compound; space group; system; functional; maximum atom-resolved spin moment [μ_B]
Cs2Ni2Cl3I3; Cm; ferromagnetic configuration; DFT-PBEsol; 1.374